First-principles data

Compound & Space group & System & Functional & Remark & Result \\
\hline
HfGa2Al & P-3m1 & - & r2SCAN meta-GGA & - & shear modulus 45 GPa; Young's modulus 120 GPa \\
monoclinic GaMgCu3GeO6 & C2, No. 5 & - & HSE06 hybrid DFT & - & calculated band gap 2.6 eV \\
trigonal TaAl2S6 & P-31m, No. 162 & - & r2SCAN+D4 & - & volume 19 Å³/atom \\
Al3VO6 & P2 & ion: Cu, by: interstitial, directions: 1 & a learned potential (on structures that it relaxed and DFT didn't) & - & migration barrier for interstitial Cu along the easiest path, by a learned potential 1.67 eV \\
orthorhombic InNi2Sc2(010) slab & Cmmm, No. 65 & - & RPBE & relaxed again to a volume 8% larger than its try's & adsorption energy of N by RPBE -0.92 eV \\
orthorhombic TlAsS3(301) slab & Immm, No. 71 & - & r2SCAN+rVV10 & - & surface energy 0.3 J/m2 \\
monoclinic Ni4GeAs & P21/m, No. 11 & - & r2SCAN meta-GGA & - & density 8.73 g/cm³; energy above competing phases 57 meV/atom; cohesive energy 4.44 eV/atom; states at Fermi level 0.47 per eV per atom \\
orthorhombic La32O31Se8S16F & Pmm2, No. 25 & - & r2SCAN meta-GGA & - & volume 21 Å³/atom \\
tetragonal Sr4As2S & I-42d, No. 122 & - & r2SCAN+rVV10 & - & shear modulus 26 GPa; Young's modulus 65 GPa \\
orthorhombic RhTiSi(100) slab & Pnma, No. 62 & - & r2SCAN meta-GGA & - & surface energy 2.5 J/m2 \\
orthorhombic TiScCaO4F & Pnma, No. 62 & - & HSE06 hybrid DFT & - & energy of formation -3.5 eV/atom \\
monoclinic BeMgSi2N4 & Pc, No. 7 & - & r2SCAN+rVV10 & - & net moment 0.0 μB/atom \\
CsAlTe2 & C2/c & (100) surface & r2SCAN meta-GGA & - & surface energy 0.2 J/m2 \\
monoclinic Os2AsP3 & Pm, No. 6 & - & r2SCAN+rVV10 & - & volume 15 Å³/atom \\
monoclinic Au5MgBa4 & P21/m, No. 11 & - & r2SCAN meta-GGA & - & volume 31 Å³/atom \\
tetragonal MgBiLa3O4 & I4mm, No. 107 & - & r2SCAN meta-GGA & - & bulk modulus 92 GPa \\
pyrite-type PdAs2(100) slab & - & sites: 1 & RPA, on RPBE's structures & - & adsorption energy of O in the RPA 1.28 eV; adsorption energy of CO in the RPA -0.15 eV; adsorption energy of O less that of CO in the RPA 1.43 eV \\
monoclinic Li3SiTe3 & C2/m, No. 12 & - & r2SCAN+rVV10 & - & net moment 0.0 μB/atom \\
triclinic V2Be2O7 & P-1, No. 2 & - & r2SCAN+rVV10 & - & volume 10 Å³/atom \\
trigonal Cu19As2(0001) slab & P-3, No. 147 & - & r2SCAN meta-GGA & - & surface energy 1.1 J/m2 \\
famatinite-type In3GaAs4 & I-42m & - & the study of doping limits (r2SCAN, against HSE06's band edges) & - & p-type doping limit above the valence-band top -0.59 eV; n-type doping limit below the conduction-band bottom -1.08 eV \\
trigonal Be4LiNa3Sb4 & P-3m1, No. 164 & - & HSE06+D3 & - & energy of formation -0.3 eV/atom \\
orthorhombic SnTeO4F2 & Pbcn, No. 60 & - & r2SCAN+rVV10 & - & energy of formation -1.7 eV/atom \\
monoclinic Cu4BiAg2O8(001) slab & C2/m, No. 12 & - & r2SCAN meta-GGA & - & adsorption energy of O by r2SCAN 3.14 eV; adsorption energy of OOH by r2SCAN 4.52 eV; adsorption energy of O less that of OOH by r2SCAN -1.39 eV \\